Simulation summary

EuRu₄B₄ in I4₁/acd, 151Eu Mössbauer spectrum
functional: r2SCAN
chemical isomer shift of europium with respect to EuF₃: -3.2 mm/s

CmZrO₄ in R-3m
functional: r2SCAN
volume per atom: 12.0 Å³/atom

Mg₈RuPd₂ in Immm
functional: r2SCAN
average Bader charge of Mg: 1.45 e
average Bader charge of Ru: -4.86 e
average Bader charge of Pd: -3.37 e

YAu₃Zn₃ in R-3
functional: r2SCAN
worst-axis resistivity scaling figure of merit ρ0 × λ: 26.1 ×10⁻¹⁶ Ω m²